Computed values

formula & symmetry & theory & result \\
\hline
Na₂NdHoO₄ & I4̄m2, no. 119 & DFT-r2SCAN & electron mass (in the ab plane) 0.46 m_e; electron mass (along c) 0.34 m_e \\
S$_{6}$Tb$_{2}$Tl$_{3}$Y & C2/m & r2SCAN+rVV10 & mean electron mass 1.00 m_e \\
C$_{6}$H$_{8}$CdI$_{2}$N$_{4}$ & C2/c & r2SCAN+rVV10 & calculated least direct gap 4.01 eV; calculated band gap with spin-orbit coupling 3.73 eV \\
B$_{5}$Ca$_{3}$La$_{3}$O$_{15}$ & P6$_{3}$mc & DFT-r2SCAN & electrons per atom (filled shells, O 2p) 5.0; band centre from the valence band top (filled shells, O 2p) -2.57 eV \\
Fr$_{2}$I$_{6}$MoNa & Fm$\bar{3}$m & r2SCAN+U+rVV10 & net moment 0.00 μB/atom \\
F$_{6}$MnRb$_{4}$ & R$\bar{3}$c & r2SCAN+U & site moments (Mn) 4.28 μB; site moments (F) 0.03 μB \\
MgMnPd$_{2}$ & I4/mmm & DFT-r2SCAN & nearest neighbours (Mg–Pd) 2.72 Å; nearest neighbours (Mn–Pd) 2.72 Å \\
Ca$_{2}$Cu$_{3}$Ga$_{2}$ & C2/m & DFT-r2SCAN & volume 18.9 Å³/atom \\
C$_{18}$H$_{20}$N$_{4}$O$_{8}$ & P$\bar{1}$ & r2SCAN+rVV10 & distance to the next valence band 0.41 eV \\
AgInSe$_{2}$ & P3m1 & r2SCAN+rVV10 & mean Bader charge (Ag) 0.31 e; mean Bader charge (In) 1.09 e; mean Bader charge (Se) -0.70 e \\
Bi$_{2}$InK$_{2}$Li & Ibam & r2SCAN+rVV10 & energy of formation -0.55 eV/atom \\
C3H11N6O3PS2 & P-1 & r2SCAN+rVV10 & nearest neighbours (H–N) 1.01 Å; nearest neighbours (C–O) 1.23 Å; nearest neighbours (P–N) 1.70 Å; nearest neighbours (P–S) 1.95 Å \\
AlFeGe & P4$_{2}$/mmc & DFT-r2SCAN & log moment slope with log volume 2.25; hydrostatic bulk modulus 103 GPa \\
La$_{2}$SnTe$_{5}$ & Pbam & r2SCAN+rVV10 & resistivity times mean free path along worst axis 209 ×10⁻¹⁶ Ω m² \\
VRuB2 & Pmc21 & DFT-r2SCAN & states at the Fermi level 0.67 per eV per atom \\
ScSnZr$_{2}$ & P4/mmm & DFT-r2SCAN & states at Fermi level with spin-orbit coupling 1.15 per eV per atom \\